amorphous In-Zn oxide (In:Zn = 5:1), In atom (bonded to 5 O; 3.58 Å from the defect) at interstitial H (charge +1; as a hydroxyl; nearest metals Zn at 2.4 Å, In at 2.6 Å, In at 2.7 Å, In at 3.0 Å and In at 3.1 Å) by r²SCAN (remark: such values missed their lab check, which had only other elements; a learned potential made the glass; the sign means little, as η is near 1) => quadrupole coupling C_Q of ¹¹⁵In 183 MHz, field-gradient asymmetry η 0.94
amorphous ternary oxide containing indium and gallium in a mole ratio of 2 to 1, In atom (bonded to 5 O; to 6 O without the defect; 2.11 Å from the defect) at an O vacancy (charge 0; the missing O was bonded to 2 In and 2 Ga; nearest metals In at 1.7 Å, Ga at 1.7 Å, In at 2.1 Å, Ga at 2.9 Å and Ga at 3.6 Å) by LAK on r2SCAN geometries (remark: such values missed their lab check, which had only other elements; a learned potential made the glass; includes a lasting rearrangement of the glass) => quadrupole coupling C_Q of ¹¹⁵In 244 MHz